First-principles data

Crystal  System  Functional  Remark  Equilibrium charge state with E_F = E_VBM of Si0.75Ge0.25 [e]  Equilibrium charge state with E_F at the conduction band edge of Si0.75Ge0.25 [e]
interstitial H near the interface of pseudomorphic Si0.75Ge0.25 on Si(001)  6.8 Å into the Si from interface 1, bonded to 2 Si at charge +1, bonded to 1 Si at charge -1  HISS  one site in one model; shallow levels aren't counted  1  -1
a Si dangling bond (backed by one Ge, one O and one Si) with added S near the interface of HfO2/SiO2 on Si0.75Ge0.25(001) strained to Si  0.6 Å into the Si0.75Ge0.25 from interface 1, the upper (001) face of Si0.75Ge0.25 against SiO2  HSE06  one site in one model; shallow levels aren't counted; a lower structure may be missing; the passivant also bonds to other atoms; the defect moves or rebonds away from this site  1  -1
near-interface Ge dangling bond with three Ge–Si back bonds in the SiO2/unstrained Si0.75Ge0.25(001) system  0.6 Å deep in Si0.75Ge0.25, measured from interface 2  HSE06  one site in one model; shallow levels aren't counted  0.00  -1